Relaxed structures from a DFT study of a Ga vacancy near the interface of HfO2 on GaN(0001)

They can include metastable forms and reference structures, such as a clean host or a free molecule. Learned potentials proposed many of the starting structures, and made any amorphous part.

A periodic cell (Ga149H8Hf72N150O146, charge -1, net moment 2 μB), relaxed in HSE06:
525
Lattice="11.037 11.47 0 -11.92 11.47 0 0.3635 -0.1144 23.3649" pbc="T T T"
N -2.528 2.6 0.086
N 2.569 3.98 0.1
N -0.505 4.723 0.141
N -6.586 6.387 0.125
N 4.892 6.389 0.11
N 1.838 7.028 0.141
N -1.227 7.872 0.098
N -10.485 10.252 0.112
N 0.996 10.254 0.117
N -5.195 11.891 0.079
N 6.282 11.892 0.089
N -2.967 14.072 0.084
N -6.136 14.849 0.061
N 5.339 14.848 0.086
N 2.129 15.447 0.118
N -1.669 19.343 0.102
N 0.573 1.589 0.186
N -4.479 8.636 0.21
N 7 8.636 0.21
N -7.31 9.344 0.216
N 4.167 9.345 0.219
N 0.133 13.061 0.193
N -0.942 16.193 0.156
N 1.397 18.495 0.15
N -3.47 5.638 0.277
N -2.145 10.927 0.333
N 9.331 10.927 0.335
N -3.91 17.109 0.272
N -8.251 12.449 0.36
N 3.228 12.449 0.37
Ga 4.376 4.57 0.72
Ga 0.556 8.428 0.71
Ga -2.658 9.077 0.729
Ga 3.934 16.04 0.725
Ga 0.113 19.899 0.708
Ga -3.102 20.549 0.733
Ga -0.744 2.913 0.821
Ga -3.928 3.788 0.786
Ga 1.261 5.262 0.801
Ga -1.642 6.107 0.83
Ga -5.638 10.079 0.847
Ga 5.84 10.076 0.85
Ga -8.681 10.595 0.76
Ga 2.799 10.595 0.772
Ga -3.434 12.316 0.789
Ga 8.046 12.316 0.796
Ga -1.186 14.381 0.826
Ga -4.372 15.259 0.78
Ga 0.821 16.73 0.806
Ga -2.086 17.579 0.83
Ga 3.555 7.605 0.899
Ga -6.523 13.101 0.858
Ga 4.953 13.096 0.875
Ga -9.67 13.68 0.893
Ga 1.808 13.671 0.904
Ga -5.29 18.33 0.949
Ga 3.115 19.079 0.897
Ga -4.845 6.861 0.951
Ga -11.812 11.387 0.989
Ga -0.333 11.388 0.992
N 4.455 4.575 2.694
N 1.349 5.321 2.742
N 0.513 8.395 2.708
N -2.597 9.138 2.727
N -8.75 10.662 2.746
N 4.004 16.045 2.723
N 0.073 19.863 2.712
N -3.035 20.608 2.73
N -0.795 3.006 2.785
N -3.899 3.816 2.759
N -1.702 6.104 2.781
N 3.578 7.617 2.821
N -5.654 9.98 2.801
N 5.828 9.977 2.801
N 2.731 10.666 2.763
N -3.45 12.235 2.753
N 8.033 12.235 2.761
N -6.532 13.017 2.784
N 4.941 13.011 2.807
N -9.641 13.736 2.825
N 1.83 13.728 2.838
N -1.241 14.474 2.793
N -4.341 15.287 2.75
N 0.917 16.787 2.768
N -2.141 17.573 2.783
N -5.254 18.328 2.848
N 3.137 19.091 2.823
N -4.814 6.858 2.853
N -0.373 11.417 2.887
N -0.808 22.888 2.883
Ga 0.535 1.762 3.444
Ga -2.565 2.539 3.418
Ga -0.385 4.805 3.416
Ga -3.455 5.59 3.433
Ga 4.885 6.323 3.441
Ga 1.795 7.095 3.412
Ga -1.252 7.896 3.385
Ga -4.348 8.669 3.415
Ga 7.132 8.664 3.416
Ga -7.424 9.422 3.408
Ga 4.058 9.412 3.409
Ga -10.494 10.142 3.426
Ga 0.983 10.137 3.429
Ga -2.169 10.914 3.413
Ga 9.318 10.916 3.419
Ga 6.275 11.743 3.433
Ga -5.21 11.75 3.43
Ga 3.171 12.446 3.411
Ga -8.312 12.461 3.362
Ga -3.019 14.008 3.412
Ga -6.127 14.812 3.391
Ga 5.359 14.805 3.397
Ga 2.257 15.529 3.407
Ga -0.836 16.272 3.415
Ga -3.902 17.06 3.43
Ga 4.448 17.805 3.432
Ga 1.356 18.575 3.403
Ga -1.695 19.365 3.387
Ga 2.704 4.075 3.453
Ga 0.064 13.218 3.466
N 0.274 1.696 5.346
N 2.736 4.194 5.308
N -8.131 12.272 5.271
N -6.106 14.789 5.343
N -0.392 4.832 5.375
N -3.467 5.597 5.384
N 4.935 6.369 5.379
N 1.798 7.141 5.366
N -1.267 7.895 5.354
N -4.35 8.652 5.371
N 7.137 8.652 5.37
N -7.43 9.39 5.366
N 4.049 9.406 5.364
N 0.952 10.17 5.381
N -2.151 10.929 5.367
N 9.322 10.918 5.373
N -5.206 11.711 5.372
N 6.266 11.71 5.375
N 3.164 12.46 5.361
N 0.058 13.235 5.405
N -3.018 14.001 5.376
N 8.454 14.004 5.381
N 5.364 14.78 5.352
N 2.266 15.533 5.366
N -0.826 16.288 5.378
N -3.901 17.066 5.38
N 4.471 17.819 5.378
N 1.373 18.576 5.367
N -1.703 19.353 5.358
N 0.51 21.616 5.383
Ga 4.43 4.56 5.978
Ga 1.41 5.304 5.993
Ga -1.693 6.114 6.011
Ga -4.799 6.873 6.009
Ga 6.679 6.872 6.009
Ga 3.578 7.614 5.988
Ga 0.493 8.388 6.018
Ga 8.889 9.144 6.027
Ga -2.589 9.153 6.022
Ga -5.672 9.926 6.002
Ga 5.809 9.918 6
Ga -8.776 10.633 6.033
Ga 2.724 10.671 5.995
Ga -0.383 11.439 5.997
Ga -3.451 12.212 6.016
Ga 8.027 12.212 6.019
Ga -6.515 13.017 5.994
Ga 4.934 12.98 5.971
Ga 1.837 13.736 5.983
Ga -1.261 14.513 6.034
Ga -4.349 15.283 5.996
Ga 7.131 15.28 6
Ga 4.035 16.039 5.994
Ga 0.936 16.797 6.01
Ga -2.14 17.573 6.012
Ga 3.142 19.087 6.004
Ga 0.051 19.839 6.024
Ga -0.825 22.862 6.037
Ga -0.828 3.091 6.069
N 4.487 4.569 7.931
N 2.716 10.676 7.944
N -6.536 12.964 7.917
N 4.941 12.964 7.911
N 1.838 13.738 7.929
N -4.338 15.268 7.95
N 4.045 16.039 7.937
N 2.259 2.236 8.009
N -0.821 3.05 8.022
N 1.372 5.336 7.972
N -1.707 6.105 7.976
N -4.805 6.874 7.97
N 6.675 6.873 7.972
N 3.577 7.626 7.957
N 0.482 8.387 7.979
N -2.59 9.157 7.98
N 8.887 9.15 7.985
N -5.678 9.911 7.952
N 5.801 9.91 7.95
N -8.765 10.658 7.958
N 11.084 11.435 7.969
N -0.385 11.454 7.95
N -3.454 12.194 7.969
N 8.023 12.193 7.973
N -1.252 14.516 8.008
N 7.138 15.269 7.952
N 0.937 16.8 7.978
N -2.146 17.57 7.977
N 3.137 19.09 7.966
N 0.043 19.847 7.982
Ga 2.706 3.989 8.474
Ga -8.338 12.493 8.511
Ga 3.176 12.468 8.535
Ga -6.128 14.748 8.532
Ga 5.364 14.742 8.535
Ga 2.285 15.516 8.546
Ga 0.559 1.753 8.574
Ga -0.377 4.849 8.635
Ga -3.476 5.595 8.583
Ga 4.895 6.341 8.581
Ga 1.817 7.109 8.592
Ga -1.284 7.882 8.641
Ga -4.355 8.662 8.632
Ga 7.12 8.656 8.633
Ga -7.435 9.406 8.6
Ga 4.041 9.402 8.588
Ga 0.94 10.181 8.561
Ga -2.127 10.929 8.635
Ga 9.347 10.923 8.646
Ga -5.238 11.689 8.585
Ga 6.247 11.683 8.583
Ga 0.089 13.22 8.591
Ga -3.034 13.976 8.581
Ga 8.449 13.974 8.588
Ga -0.829 16.316 8.637
Ga -3.923 17.063 8.582
Ga 4.464 17.822 8.596
Ga 1.376 18.588 8.61
Ga -1.728 19.349 8.647
Ga 0.497 21.65 8.58
N 2.763 4.044 10.466
N -3.503 5.586 10.535
N 4.027 9.414 10.547
N 0.935 10.198 10.497
N -5.218 11.666 10.531
N 6.254 11.669 10.53
N -8.262 12.461 10.467
N 3.199 12.477 10.46
N -6.106 14.719 10.462
N 5.369 14.722 10.462
N 2.318 15.505 10.483
N -3.943 17.055 10.535
N 0.492 21.661 10.512
N 0.543 1.753 10.592
N 4.878 6.354 10.556
N 1.794 7.119 10.585
N -1.294 7.881 10.602
N -4.365 8.673 10.586
N 7.111 8.673 10.587
N -7.449 9.407 10.555
N -2.099 10.934 10.599
N 9.369 10.927 10.61
N 0.123 13.233 10.566
N -3.03 13.952 10.554
N 8.442 13.951 10.561
N -0.818 16.324 10.649
N 4.435 17.821 10.563
N 1.354 18.584 10.594
N -1.735 19.348 10.605
N -0.381 4.857 10.65
Ga -4.378 15.252 11.048
Ga 2.366 2.266 11.067
Ga -0.808 3.026 11.068
Ga 4.512 4.522 11.097
Ga 1.471 5.273 11.109
Ga -4.813 6.891 11.143
Ga 6.659 6.889 11.137
Ga 0.468 8.447 11.11
Ga -8.77 10.72 11.081
Ga 2.706 10.715 11.079
Ga 1.925 13.735 11.123
Ga -1.249 14.495 11.066
Ga 7.103 15.254 11.051
Ga 4.081 15.995 11.117
Ga 1.022 16.747 11.133
Ga 0.023 19.916 11.125
Ga 3.562 7.65 11.178
Ga -0.341 11.448 11.247
Ga -3.479 12.136 11.159
Ga 7.996 12.137 11.163
Ga -6.529 12.955 11.161
Ga 4.951 12.957 11.159
Ga 3.122 19.122 11.191
Ga -1.776 6.119 11.293
Ga -2.601 9.158 11.334
Ga 8.872 9.154 11.34
Ga -5.709 9.937 11.263
Ga 5.767 9.935 11.262
Ga 11.131 11.448 11.255
Ga -2.221 17.589 11.294
O -0.892 2.802 12.927
O 2.047 5.269 12.938
H 8.846 9.238 12.897
H -2.63 9.254 12.89
O -8.975 11.015 12.871
O 2.501 11.027 12.863
O -1.324 14.257 12.917
O 7.064 15.15 12.922
O -4.406 15.152 12.922
O -7.125 15.694 12.935
O 4.351 15.693 12.945
O 1.611 16.739 12.948
O 2.507 2.388 13.004
O -5.076 6.889 12.987
O 6.407 6.893 12.985
O 0.631 8.629 12.987
O -6.538 12.733 12.97
O 4.919 12.742 12.962
O 2.056 13.861 13.018
O 0.188 20.093 13
O 0.326 0.071 13.134
O -2.219 6.245 13.068
O 3.39 7.865 13.07
O -5.833 9.915 13.125
O 5.643 9.92 13.125
O -0.108 11.553 13.12
O -3.608 12.076 13.084
O 7.86 12.08 13.088
O -2.648 17.709 13.07
O 2.949 19.331 13.079
Hf 0.705 1.934 13.95
Hf 1.535 7.046 13.879
Hf -3.108 13.938 13.89
Hf 8.37 13.94 13.894
Hf 1.095 18.518 13.896
Hf 0.252 13.401 13.981
Hf -5.048 5.095 14.087
Hf -5.502 16.565 14.077
Hf -6.339 8.035 14.182
Hf 5.138 8.036 14.174
Hf -8.005 12.298 14.156
Hf 3.472 12.295 14.167
Hf 3.327 4.338 14.311
Hf -10.254 10.206 14.334
Hf 1.226 10.2 14.328
Hf 2.895 15.813 14.336
O 4.695 6.033 14.607
Hf -4.605 11.087 14.605
Hf 6.875 11.086 14.612
O 4.258 17.502 14.615
O -0.041 5.993 14.685
O -0.478 17.462 14.695
O -2.506 4.1 15.047
Hf -2.05 6.189 15.002
O -4.671 9.012 14.986
O 6.808 9.011 14.985
O -2.917 15.561 15.046
Hf -2.49 17.654 15.005
O -10.055 12.285 15.145
O 1.432 12.279 15.148
O 1.476 3.412 15.188
O -8.405 10.469 15.178
O 3.076 10.458 15.168
O 1.038 14.885 15.196
O -1.024 1.842 15.357
O 2.412 5.911 15.413
O -1.46 13.299 15.357
O -7.947 14 15.446
O 1.974 17.383 15.429
O 1.447 8.284 15.466
O -6.351 11.854 15.546
O 5.123 11.853 15.547
O -4.179 13.178 15.492
O 7.294 13.176 15.498
O 3.529 14 15.453
O 1.01 19.754 15.481
O -4.048 6.293 15.559
O -4.486 17.753 15.553
O -0.154 10.164 15.794
O -5.893 15.557 15.774
O 5.577 15.56 15.779
O -0.597 21.631 15.799
O -2.944 10.739 15.868
O 8.537 10.74 15.867
O -7.196 8.385 16.108
O 4.286 8.381 16.103
O -1.793 7.945 16.222
O -2.235 19.412 16.225
Hf 0.697 4.952 16.319
Hf 0.255 16.422 16.331
Hf -3.642 8.873 16.662
Hf 7.839 8.876 16.66
Hf -1.203 11.651 16.673
Hf 10.283 11.662 16.664
Hf -5.903 13.694 16.688
Hf 5.576 13.692 16.696
Hf -2.1 3.144 16.889
O -1.499 5.268 16.852
Hf -7.287 10.395 16.858
Hf 4.187 10.384 16.857
Hf -2.541 14.611 16.89
O -1.941 16.735 16.86
Hf 2.983 7.121 16.991
Hf -9.392 13.689 17.031
Hf 2.085 13.685 17.043
Hf 2.54 18.6 17.004
O 6.226 10.163 17.149
Hf -0.001 8.585 17.163
O -5.25 10.16 17.152
Hf -0.447 20.059 17.171
O 4.658 5.862 17.308
O 4.214 17.336 17.318
O 2.433 4.348 17.351
Hf -4.797 5.46 17.412
O 1.992 15.815 17.36
Hf -5.237 16.929 17.409
O 0.847 1.218 17.545
O 0.736 6.599 17.492
O 0.405 12.679 17.55
O 0.284 18.066 17.508
O -0.103 3.619 17.616
O -4.373 14.919 17.569
O 7.104 14.919 17.57
O -0.543 15.075 17.609
O -8.373 11.991 17.712
O 3.11 11.989 17.711
O -4.56 7.499 17.891
O 6.922 7.5 17.885
O 2.067 8.897 17.853
O 1.613 20.363 17.87
O -2.113 12.912 18.031
O 9.368 12.916 18.027
O -7.491 14.298 18.094
O 3.984 14.295 18.106
O -0.849 10.197 18.183
O -1.292 21.675 18.182
O -5.806 12.387 18.342
O 5.679 12.393 18.351
O -3.282 9.576 18.674
O 8.196 9.579 18.672
Hf 3.831 4.734 18.795
O -3.066 5.795 18.823
Hf 3.389 16.203 18.801
O -3.509 17.267 18.827
Hf -1.099 5.619 18.857
O -7.064 9.845 18.853
O 4.415 9.857 18.855
Hf -1.543 17.098 18.861
O 3.071 6.718 19.06
O -1.029 7.644 19.115
O 2.626 18.185 19.073
O -1.48 19.123 19.12
Hf 0.054 2.266 19.192
Hf -5.103 10.566 19.172
Hf 6.377 10.567 19.171
Hf -0.39 13.732 19.195
O -6.05 16.316 19.24
O 5.429 16.312 19.244
O 2.132 2.746 19.323
O 1.681 14.211 19.331
O -1.4 3.724 19.648
Hf -7.578 12.628 19.609
Hf 3.905 12.618 19.615
O -1.835 15.199 19.647
Hf -3.573 7.588 19.713
Hf -8.627 8.917 19.722
Hf 2.854 8.91 19.712
Hf -4.017 19.063 19.711
Hf -1.828 10.475 19.948
Hf 9.651 10.479 19.946
O -0.07 0.564 20.303
O -0.511 12.029 20.307
O -5.043 8.91 20.438
O 6.433 8.91 20.434
O -9.146 10.693 20.377
O 2.336 10.688 20.373
O -3.556 11.637 20.43
O 7.924 11.638 20.433
O -6.199 11.538 20.736
O 5.284 11.533 20.743
O -6.361 13.978 20.684
O 5.116 13.972 20.697
O 1.367 5.12 20.775
O 0.925 16.582 20.785
O 3.911 4.705 20.947
O 1.358 7.886 20.851
O 0.912 19.354 20.858
O -2.435 8.734 20.987
O 3.469 16.17 20.955
O -2.881 20.211 20.99
O -1.413 5.9 21.067
O -7.477 7.919 21.133
O 4.004 7.918 21.125
O -1.849 17.372 21.072
O -4.591 6.458 21.181
O -0.321 9.863 21.248
Hf -5.756 15.88 21.151
Hf 5.721 15.875 21.153
O -5.03 17.93 21.178
O -0.764 21.339 21.248
O 0.2 2.846 21.29
Hf -0.633 7.827 21.297
O -8.962 12.947 21.318
O 2.517 12.942 21.322
O -0.246 14.312 21.296
O -3.979 14.884 21.27
O 7.495 14.882 21.279
Hf -1.081 19.304 21.301
Hf 2.143 3.343 21.432
Hf 2.646 6.436 21.446
Hf 1.698 14.805 21.44
Hf 2.201 17.905 21.445
Hf -4.818 12.814 21.496
Hf 6.663 12.81 21.503
Hf -10.479 11.415 21.617
Hf 1.004 11.405 21.617
Hf -1.474 3.927 21.681
Hf -1.918 15.397 21.679
Hf -5.698 8.022 22.072
Hf 5.779 8.023 22.072
H -3.648 17.233 22.648
H -3.21 5.757 22.652
H -1.674 10.81 22.689
H 9.797 10.809 22.691
H -7.945 12.44 22.709
H 3.536 12.439 22.718
